First-principles data

With BLYP, we obtain for a neutral manganese-on-copper antisite (4-fold site) in rhombohedral Mn3Cu3Se8 (R-3m) (cell size N_atoms = 28) a density of states N(E) averaged over approximately E_F ± 0.4 eV of 0.573 states/eV per atom, a spin polarisation of the electronic states near the Fermi level of 22.86 %, a net magnetic moment of the simulation cell (spin only) of 22.58 μ_B and a highest spin magnetic moment among all atomic sites of 4.031 μ_B. Calculations on a neutral manganese vacancy defect in tetragonal ZrMnPt2 (P4/mmm) (cell size N_atoms = 32) with DFT (r2SCAN) yield a density of states N(E) averaged over approximately E_F ± 0.4 eV of 0.531 states/eV per atom, a spin polarisation of the electronic states near the Fermi level of -54.92 %, a net magnetic moment of the simulation cell (spin only) of 21.37 μ_B and a highest spin magnetic moment among all atomic sites of 3.969 μ_B.